Computed values

crystal; space group; system; method; surface energy per unit area [J/m^2]
orthorhombic C3 Nb2 Zr1(0 1 0) surface; Immm; -; DFT-r2SCAN; 1.60
tetragonal Cd2 Cu1 Ga1 S4(1 0 2) surface; I4̄2m; -; DFT-r2SCAN; 0.50
orthorhombic Be4 Ru1(0 2 1) surface; Cmcm; -; DFT-PBEsol; 2.55
tetragonal Co4 Fe1(3 1 0) surface; I4/m; -; DFT-r2SCAN; 2.51
monoclinic niobium tetrabromide (NbBr₄); C2/m; (0 0 1) facet; r²SCAN+rVV10; 0.12
LiNi4Zn8; I4/mmm; (111) surface, no spin; DFT-r2SCAN; 1.45
TbMgPd; P-62m; (11-20) surface; DFT-r2SCAN; 1.07
orthorhombic Cu2 Rb1 Ta1 Te4(0 1 0) surface; Ama2; -; r²SCAN+rVV10; 0.21